| Crystal | Symmetry | System | Functional | Remark | Substitution energy [eV] |
|---|---|---|---|---|---|
| Ag$_{2}$ZnSiO$_{4}$ | Pc, #7 | As substitutional on Si, 1 in 4 | PBEsol | - | 4.77 |
| In$_{7}$GaP$_{6}$As$_{2}$ | P3m1, #156 | Sn substitutional on In (site 7 of 7), 1 in 21 | optB88-vdW | doubtful: it includes the strain energy of another functional's geometry | 0.71 |
| RhSn$_{2}$ | I4/mcm, #140 | Ge substitutional on Sn, 1 in 16 | r2SCAN | - | 0.38 |
| CdAs$_{2}$ (cadmium diarsenide) | I4$_{1}$22, #98 | Mn substitutional on Cd, 1 in 16 | HSE06 | doubtful: it includes the strain energy of another functional's geometry | -0.20 |
| B$_{4}$NP$_{2}$As | Cm, #8 | Si substitutional on B (next to 3 As and 1 P), 1 in 16 | SevenNet-0 (machine-learned potential) | doubtful: it relaxed to a cell whose proportions differ from the given one's by over 8% | 1.36 |
| HfNbNiGe$_{2}$ | C2/m, #12 | Ti substitutional on Hf, 1 in 6 | HSE06 | - | 0.31 |
| K2SnHfSe4 | P2/m | Ga substituting for Sn, 1 in 4 | PBEsol | doubtful | 0.28 |
| orthorhombic tungsten diphosphide | - | Ca substitutional on W, 1 in 12 | r2SCAN | - | 1.49 |
| MgPb$_{4}$Se$_{5}$ | C2/m, #12 | Ga substitutional on Pb (site 1 of 2), 1 in 12 | PBEsol | - | 0.75 |
| TaMo$_{3}$S$_{7}$Se | P3m1, #156 | As substitutional on Se, 1 in 4 | BEEF-vdW | doubtful: it includes the strain energy of another functional's geometry | 1.47 |
| WFe4Al | F-43m | Ga substituting for Al, 1 in 4 | PET-OMat-S (machine-learned potential) | - | 0.70 |
| Lu$_{3}$Pd$_{4}$ | R$\bar{3}$, #148 | Cu substitutional on Pd (site 2 of 3), 1 in 16 | rev-vdW-DF2 | - | 1.29 |
| Mg$_{3}$Cd$_{4}$S$_{4}$Se$_{3}$ | P1, #1 | P substitutional on S (next to 1 Cd and 3 Mg), 1 in 8 | PBEsol | - | 3.12 |
| NiSi$_{2}$ (nickel disilicide) | I4/mmm, #139 | Mn substitutional on Ni, under -0.75% of biaxial strain in the (001) plane, 1 in 8 | SevenNet-0 (machine-learned potential) | - | -0.04 |
| FeCo$_{2}$AlC | P2/m, #10 | Mn substitutional on Fe, 1 in 6 | r2SCAN | - | -0.23 |
| RhCu$_{8}$ | I4/mmm, #139 | Pt substitutional on Cu (next to 10 Cu and 2 Rh), 1 in 24 | PET-OMAD-S (machine-learned potential) | - | -0.30 |
| BaSbAs | P2$_{1}$/m, #11 | Sr substitutional on Ba, 1 in 8 | r²SCAN+SOC | doubtful: it includes the strain energy of another functional's geometry | 0.29 |
| In$_{2}$Al$_{2}$PSb$_{3}$ | Pm, #6 | Sn substitutional on Sb (site 1 of 3), 1 in 12 | r²SCAN+SOC | doubtful | 0.83 |
| CaMgGe | P4/nmm | P substituting for Ge, 1 in 8 | HSE06 | doubtful: it includes the strain energy of another functional's geometry | -0.35 |
| Ni$_{4}$CuIn | F$\bar{4}$3m, #216 | Zn substitutional on Ni, 1 in 16 | HSE06 | not the ground state; doubtful | -0.44 |
| NbRu2Pt | P4/mmm | Mo substituting for Nb, 1 in 8 | SOGGA | doubtful: it includes the strain energy of another functional's geometry | 0.87 |
| BaSnO3 | Imma | Rb substituting for Ba, 1 in 6 | r2SCAN | doubtful | 5.08 |
| NpAl$_{2}$ | Fd$\bar{3}$m, #227 | Zr substitutional on Np, 1 in 8 | MACE-MPA-0 (machine-learned potential) | - | -0.86 |
| Pb$_{8}$STe$_{7}$ | P$\bar{1}$, #2 | Sb substitutional on Pb (site 2 of 4), 1 in 16 | AM05 | doubtful: it includes the strain energy of another functional's geometry | 1.34 |
| Ga$_{8}$P$_{2}$As$_{3}$Sb$_{3}$ | Pm, #6 | Sn substitutional on Ga (site 1 of 8), 1 in 16 | r2SCAN | - | 1.27 |
| C11b Cr$_{2}$Al | I4/mmm, #139 | Ir substitutional on Cr, 1 in 18 | r2SCAN | - | -1.50 |
| Cu$_{2}$C$_{3}$S$_{3}$ | P$\bar{1}$, #2 | B substitutional on C (site 3 of 3), 1 in 12 | r2SCAN | - | -0.22 |
| Tl$_{2}$Au$_{4}$S$_{3}$ | Pmmn, #59 | Pb substitutional on Au (site 2 of 2), 1 in 16 | r²SCAN+rVV10 | - | 0.82 |
| L12 ZrAl3 | Pm-3m | V substituting for Zr, 1 in 8 | r2SCAN | doubtful | 1.68 |
| Sr$_{2}$LuBiO$_{6}$ | R$\bar{3}$, #148 | Sn substitutional on Bi, 1 in 4 | N12 | - | -0.71 |
| La$_{2}$Ag$_{3}$InAl$_{4}$ | P$\bar{4}$m2, #115 | Mg substitutional on Ag (5-fold site), 1 in 12 | HSE06 | - | 0.70 |
| Ti2WMoC3 | P1 | Cr substituting for Ti (site 2 of 2), 1 in 8 | r²SCAN+rVV10 | doubtful: it includes the strain energy of another functional's geometry | 2.66 |